Computed values

formula, symmetry, case, method, magnetization M [μB/atom]
Fe1 Pt2 Zn1(110) surface, P4/mmm, 3.9 Å slab, r2SCAN meta-GGA, 0.93
Ba1 Co1 Si1(100) surface, P4/nmm, 7.8 Å slab, r2SCAN+rVV10, 0.11